First-principles data

We ran r2SCAN+rVV10 on P21/c-ZrO$_2$ (clamped to the polar phase's (001) plane at 0% biaxial strain, in its own lowest orientation) and found that its effective coordination number of zirconium is 6.7, its average first-shell bond length of Zr is 2.142 Å, its effective coordination number of oxygen is 3.4 and its average first-shell bond length of O is 2.141 Å.